[r2SCAN+rVV10] α-quartz SiO2(0001) with 9.7 geminal silanols per nm², etch step (*O)2SiF2 + HF(g) → (*O)SiF3 + *OH (HF breaking the Si-O back bond), 1.44 nm² cell: Si-F distance of the newly formed bond in the product = 1.58 Å, O-H distance of the newly formed bond in the product = 0.97 Å